## cubic calcium hexafluorozirconate
HSE results
computed smallest direct gap: 9.26 eV
computed Eg^SOC: 9.22 eV

## ZnPuF5 (zinc plutonium fluoride) (space group C2/c)
r²SCAN results
computed smallest direct gap: 1.22 eV
computed Eg^SOC: 1.02 eV

## CsNa2PuF6 (space group R3)
HSE results
computed smallest direct gap: 3.79 eV

## alpha-pentalithium gallate
HSE results
computed smallest direct gap: 5.69 eV
computed Eg^SOC: 5.68 eV

## C13H8N2OTe (space group C2)
HSE results
computed smallest direct gap: 2.01 eV
computed Eg^SOC: 1.98 eV
computed minimum direct band gap with spin-orbit coupling: 2.02 eV

## CsBaVO4 (cesium barium vanadium oxide) (space group Pnma)
HSE results
computed smallest direct gap: 5.65 eV
computed Eg^SOC: 5.65 eV

## Rb2ZnSnCl6 (rubidium zinc tin chloride) (space group P1)
r²SCAN+rVV10 results
computed smallest direct gap: 3.70 eV
computed Eg^SOC: 3.48 eV

## Mg2ScO2(PO4) (space group C2/c)
HSE results
computed smallest direct gap: 6.61 eV
computed Eg^SOC: 6.50 eV

## FrSr2IO6 (space group R3)
HSE results
computed smallest direct gap: 4.22 eV
computed Eg^SOC: 4.19 eV
computed minimum direct band gap with spin-orbit coupling: 4.24 eV

## KCe(SO4)2·H2O (space group P21/c)
HSE results
computed smallest direct gap: 4.79 eV

## C7H14N4O5S (space group P1)
r²SCAN+rVV10 results
computed smallest direct gap: 4.16 eV

## La4FeOS6 (space group P63mc)
HSE results
computed smallest direct gap: 2.70 eV

## Tl2OsCl2F4 (space group C2/m)
HSE results
computed smallest direct gap: 1.90 eV

## K3BiBr6 (potassium bismuth bromide) (space group P21/c)
HSE results
computed smallest direct gap: 4.51 eV
computed Eg^SOC: 3.35 eV
computed minimum direct band gap with spin-orbit coupling: 3.42 eV

## Hg(PF6)Br (space group P1)
HSE results
computed smallest direct gap: 3.50 eV
computed Eg^SOC: 3.21 eV
computed minimum direct band gap with spin-orbit coupling: 3.44 eV

## Rb2ReBr5F (space group I4mm)
HSE results
computed smallest direct gap: 2.79 eV

## AuVO4 (gold vanadium oxide) (space group Cc)
HSE results
computed smallest direct gap: 3.24 eV
computed Eg^SOC: 2.89 eV
computed minimum direct band gap with spin-orbit coupling: 3.14 eV

## LiAcCd2O4 (lithium actinium cadmium oxide) (space group Cmcm)
HSE results
computed smallest direct gap: 2.81 eV
computed Eg^SOC: 2.74 eV
computed minimum direct band gap with spin-orbit coupling: 2.79 eV

## Cs2NbCl5F (space group I4mm)
HSE results
computed smallest direct gap: 2.05 eV

## AgInCl4 (silver indium chloride) (space group P-42c)
r²SCAN+rVV10 results
computed smallest direct gap: 2.73 eV

## RbYPuBr6 (rubidium yttrium plutonium bromide) (space group P-31c)
HSE results
computed smallest direct gap: 1.66 eV

## Na2Mg2SbP (space group P4mm)
HSE results
computed smallest direct gap: 1.47 eV
computed Eg^SOC: 1.31 eV
computed minimum direct band gap with spin-orbit coupling: 1.31 eV

## Rb2AgPuCl6 (rubidium silver plutonium chloride) (space group I4/m)
r²SCAN+U results
computed smallest direct gap: 2.03 eV
computed Eg^SOC: 1.89 eV

## AgFe(SeO4)2 (space group C2/m)
HSE results
computed smallest direct gap: 2.47 eV

## InAlSb2 (indium aluminum antimonide) (space group R3m)
r²SCAN+rVV10 results
computed smallest direct gap: 0.93 eV
computed Eg^SOC: 0.71 eV

## CaVF6 (calcium vanadium fluoride) (space group P-1)
HSE results
computed smallest direct gap: 3.37 eV

## palladium trifluoride (space group P321)
HSE results
computed smallest direct gap: 0.41 eV

## Cs2B12Br12 (space group R-3)
HSE results
computed smallest direct gap: 3.89 eV
computed Eg^SOC: 3.86 eV

## C14H26CdN2O12 (space group P-1)
HSE results
computed smallest direct gap: 4.18 eV
computed Eg^SOC: 4.18 eV

## HgAu2Se2 (mercury gold selenide) (space group C2/m)
HSE results
computed smallest direct gap: 2.06 eV
computed Eg^SOC: 1.95 eV
computed minimum direct band gap with spin-orbit coupling: 2.03 eV

## LiBrO4·H2O (space group C2/c)
HSE results
computed smallest direct gap: 5.67 eV
computed Eg^SOC: 5.67 eV

## KSbB2O6 (space group Cc)
HSE results
computed smallest direct gap: 5.24 eV
computed Eg^SOC: 5.03 eV
computed minimum direct band gap with spin-orbit coupling: 5.24 eV